Calculated properties

With AM05, we obtain for a diamond cubic Si(111) slab (H-passivated thin film, t = 18.9 Å) (remark: doubtful: it includes the strain energy of another functional's geometry) a surface energy relative to the bulk and H2 molecules of 0.136 J/m².